r2SCAN+rVV10 run on a free-standing (111) film of 5 cation layers cut from monoclinic (P21/c) ZrO2, with 2 × (O replaced by NH) on each face per 49 Å² cell (remark: not checked against measurements) finished: mean d(M–O_3c) at the surface = 2.17 Å, average Bader charge of 3-fold coordinated surface O = -1.34 e, mean d(M–O_4c) at the surface = 2.22 Å, average Bader charge of 4-fold coordinated surface O = -1.34 e
r2SCAN+rVV10 run on free-standing (112) slab of tetragonal (P42/nmc) Hf0.5Zr0.5O2 with 8 cation layers, indices defined for lattice constants 3.6, 3.6, 5.2 Å, hafnium and zirconium occupying alternate planes, double-sided adsorption with 2 H2O per side in a 37 Å² cell (remark: not checked against measurements; it may have no barrier to the lower form; only metastable) finished: mean d(M–O_3c) at the surface = 2.09 Å, average Bader charge of 3-fold coordinated surface O = -1.30 e, avg. M–OH bond length (surface OH, bound to 1 cation) = 2.05 Å, ⟨q_Bader⟩ of μ_1-OH at the surface = -0.68 e, avg. M–H2O bond length (surface H2O, bound to 1 cation) = 2.26 Å, ⟨q_Bader⟩ of μ_1-H2O at the surface = 0.02 e
r2SCAN+rVV10 run on a free-standing (001) film of 6 cation layers cut from monoclinic (P21/c) HfO2, with 2 × (O replaced by NH) on each face per 26 Å² cell (remark: not checked against measurements) finished: mean d(M–O_3c) at the surface = 2.07 Å, average Bader charge of 3-fold coordinated surface O = -1.29 e